compound; system; theory; remark; stable charge across the gap of Si [e]
interstitial O near the interface of HfO2/SiO2 on Si(001); 1.4 Å into the amorphous SiO2 from interface 1, the upper (001) face of Si against SiO2, bonded to 2 Si at charge 0; HSE06; "one site in one model; shallow levels aren't counted; the defect moves or rebonds away from this site"; 0.00
a Si dangling bond (backed by two O and one Si) with added H near the interface of SiO2 on Si(001) (model 2); 0.9 Å into the amorphous SiO2 from interface 1; HSE06; "one site in one model; shallow levels aren't counted; a lower structure may be missing"; 0.00